First-principles data

1. orthorhombic Ru₄LuYGe₂Si₂ (space group Amm2): r²SCAN ΔH_f -0.82 eV atom⁻¹
2. hexagonal Mo₂P₃ (space group P-6m2), +1.5% biaxial strain in the (0001) plane: PET-MAD-S 1.6 (machine-learned potential) volume 15.8 Å3/atom
3. orthorhombic magnesium gallate (MgGa₂O₄) (space group Cmcm): r2SCAN+D4 volume 9.3 Å3/atom
4. Al5PAsSb3 (space group R3m): PBEsol volume 26.0 Å3/atom
5. monoclinic AuBaO₂ (space group C2/m): SCAN0 computed smallest direct gap 4.038 eV
6. Mo2Si2C (space group P63/mmc): HSE06 D(E) averaged from about 0.2 eV below to about 0.2 eV above E_F 0.387 states/eV per atom
7. cubic Co₄PtSc (space group F-43m): r2SCAN+rVV10 volume 12.8 Å3/atom
8. monoclinic Sn₄Te₃S₂Se₃ (space group Cm): rVV10 theoretical density 5.620 g/cm^3, average nearest-neighbor distance 2.788 Å, a-axis lattice constant 13.86 Å, unit-cell parameter b 8.008 Å, length of lattice vector c 6.169 Å, interaxial angle β in the conventional cell 91.39 degrees